According to LDA, neutral V$_{\mathrm{Si}}$ (site 6 of 8) in trigonal SnGe$_{3}$Si$_{8}$ (P3m1, trigonal) (supercell size: 36 atoms, reference: pure elements) (remark: doubtful: it includes the strain energy of another functional's geometry) has a formation energy of 3.07 eV.
At the GGA-PBEsol level, Ge$_{\mathrm{In}}$ in cubic InSn (Pm$\bar{3}$m, cubic) (on 1 of 16 sublattice sites) (remark: doubtful) shows a substitution energy of 0.20 eV.
At the GGA-PBEsol level, NbWSi4 (P-1) shows a DOS within ~0.4 eV of E$_{F}$ of 0.259 states/eV per atom, a modulus of rigidity (Hill average) of 167.3 GPa, a VRH Young's modulus of 395.0 GPa, a Voigt-Reuss-Hill Poisson ratio ν$_{VRH}$ of 0.181, a speed of sound (longitudinal, polycrystalline) of 7.440 km s⁻¹ and a polycrystalline transverse sound velocity of 4.646 km s⁻¹.
At the GGA-PBEsol level, a tetragonal IrPd$_{2}$NiGe$_{2}$(100) slab (P4/nmm, tetragonal) (t$_{film}$ = 5.6 Å) shows a DOS within ~0.2 eV of E$_{F}$ of 0.574 states/eV per atom.
According to vdW-DF, a neutral Co-on-Ni antisite in CoNiSi4 (P4/mmm) (24-atom cell) has a DOS within ~0.4 eV of E$_{F}$ of 0.224 states/eV per atom.
According to GGA-PBE, hexagonal GST124 has a V/N of 30.4 A^3/atom.
According to LDA, As substituting for Se in Pb3S2Se (P-3m1) (1 in 4) has an a-axis lattice constant of 4.152 Å and a mean distance between the dopant and its 6 nearest neighbours of 2.935 Å.
At the GGA-PBE level, tetragonal BaTeS$_{2}$ (P$\bar{4}$2$_{1}$m, tetragonal) shows a C33 of 55.27 GPa, a C44 of 22.88 GPa, a maximum phonon frequency at Γ (simulation cell) of 294.9 cm-1, a Voigt-Reuss-Hill Poisson ratio ν$_{VRH}$ of 0.216, a speed of sound (longitudinal, polycrystalline) of 3.607 km s⁻¹ and a polycrystalline transverse sound velocity of 2.171 km s⁻¹.
When PbS (Fm-3m) is measured, a = 5.92 Å (galena). According to GGA-PBE, galena (PbS) (Fm-3m) has an a-axis lattice constant of 6.013 Å.
At the GGA-PBEsol level, HgZnSeTe (P3m1) shows a formation energy per atom of -0.34 eV per atom.
Experiment gives NaBr (Fm-3m) a band gap of 7.5 eV (rock-salt, approximate). According to GGA-PBE, rock-salt sodium bromide (Fm$\bar{3}$m, cubic) has a calculated bandgap of 4.24 eV.
At the GGA-PBEsol level, an orthorhombic Sc$_{4}$InN$_{5}$(010) slab (Immm, orthorhombic) (t$_{film}$ = 9.0 Å) shows a VBM depth below vacuum of 3.95 eV.
At the HSE06@PBE level, a rhombohedral BAlAsBi(11$\bar{2}$0) slab (R3m, rhombohedral) (t$_{film}$ = 5.9 Å) (remark: doubtful: the step to a band edge, which was taken from another method's bands, may not hold here) shows a calculated bandgap of 0.28 eV.
According to GGA-PBE, a C1b MnPtSb(110) slab (t$_{film}$ = 4.4 Å) has an E$_{surf}$ of 0.99 J m-2.
At the PBE+D2 level, Mn$_{\mathrm{Ni}}$ (next to 3 Ag, 1 Cu, 6 Ni and 4 Sn) in rhombohedral Ni$_{4}$AgCuSn$_{2}$ (R$\bar{3}$m, rhombohedral) (25% Mn doping) shows a DOS within ~0.4 eV of E$_{F}$ of 0.631 states/eV per atom, a spin polarization around the Fermi energy of -21.83 %, a net magnetic moment of the simulation cell (spin only) of 3.788 μ_B and a largest local magnetic moment (spin contribution) of 3.464 μ_B.
At the HSE06@PBE level, the (110) surface of MgHfN2 (I-42d) (6.9 Å film) shows a calculated minimum direct band gap of 2.250 eV.